HCHO(ads) → CH2(ads) + O(ads) on Me-amd-precovered (3.1 nm⁻²) Ru(0001) (1.59 nm² cell, Me-amd: N,N'-dimethylacetamidinate) was studied in harmonic transition-state theory on optB88-vdW//rev-vdW-DF2 (remark: the same calculation in rev-vdW-DF2 missed its lab check on clean surfaces' barriers; any barrier to entering the layer is left out), where its base-10 logarithm of the reaction probability per incident gas molecule at 300 °C, if not blocked by the layer equals -1.8. An O atom (bonded to 3 In and 1 Zn at 2.05 to 2.20 Å) in amorphous oxide of In and Zn in the atomic ratio 2:1 (undefected host, quenched structure no. 8) was studied in HSE06 on r2SCAN geometries (remark: such values missed their lab check; a learned potential made the glass), where its oxygen-17 quadrupolar coupling C_Q equals -2.43 MHz.